DFT results

Crystal  System  Functional  Remark  O 1s core-level shift (CLS) from the mean O binding energy in the pristine film [eV]
low-density a-InGaZnO4 model with ρ = 5.53 g·cm⁻³  O atom (of a hydroxyl; neighbours Ga at 1.90 Å (which has 4 O), Ga at 1.97 Å (6 O); H at 1.021 Å; 1.02 Å from the defect) at interstitial H (charge -1; as a hydroxyl; nearest metals Ga at 2.4 Å, Ga at 2.5 Å, Zn at 2.5 Å, Zn at 2.7 Å and In at 2.9 Å)  r2SCAN ΔSCF  a learned potential made the glass; metals trap two of the electrons, and in HSE06 such forms are almost never as stable as charge +1; includes a lasting rearrangement of the glass; without the cell's charged background, about 0.2 eV higher per unit of positive charge  0.95